According to SevenNet-0 (machine-learned potential), SbRhF6 [R-3] (remark: without LO-TO splitting) has a highest phonon wavenumber at q = 0 (without LO–TO splitting) of 439 1/cm. At the DFT-PBEsol level, SrPb2Br5Cl [Cm] (remark: doubtful) shows a directional harmonic mean hole mass ⟨1/mh*⟩⁻¹ of 2.443 mₑ. According to N12, LaIrIn3 [I4mm] has a lowest optical-branch frequency at the BZ center (negative for an imaginary mode) of 50.45 1/cm. At the DFT-PBEsol level, Mg2Hg2Zn3Te7 [R3m] shows a K0 of 43 GPa.